Simulation summary

Calculations on AlPt on an Al2O3 substrate with r²SCAN (remark: a learned potential made the glass) yield a metal work function after separation from the dielectric of 4.428 eV and an unrelaxed W_sep of 1.779 J/m^2.
Calculations on a CoSi contact on diamond(110) with r2SCAN with HSE06 band edges (remark: this method failed its lab check) yield an n-type Schottky barrier height of 4.26 eV and a p-type Schottky barrier height of 1.04 eV.